Compound  Space group  System  Theory  Remark  Result
CaScPt2Al  I-4m2  neutral Al vacancy, 45-atom cell, from the pure elements  r2SCAN+SOC  doubtful: it includes the strain energy of another functional's geometry  defect formation energy 2.1 eV
Sc2TeSeCl2  C2/c  -  SG4  doubtful: it includes the strain energy of another functional's geometry  formation enthalpy -1.7 eV atom⁻¹
Ag3Te2  P-421m  (001) surface, 5.1 Å film  r²SCAN  -  DOS near E_F (about ±0.2 eV) 1.040 states/eV per atom
V3Co7  C2/m  (100) surface, 18.6 Å film  EV93  doubtful: the cells may be in different spin or electronic states, so their differences needn't come from the stated change  DOS near E_F (about ±0.2 eV) 1.006 states/eV per atom